r2SCAN+rVV10 predicts that CaBa$_2$Cl$_6$ in P$\bar{6}$2m has an ε(0) of 9.9.

r²SCAN predicts that TlCsO$_2$ in C2/c has an ε(0) of 8.4.